Si dangling bond (backed by three O) with added Br near the interface of SiO2 on Si(001), 3.1 Å deep in a-SiO2, measured from interface 1 | DFT (r2SCAN) (remark: one site in one model; shallow levels aren't counted; a lower structure may be missing) | thermodynamically stable charge state across the entire band gap of Si 0.00 e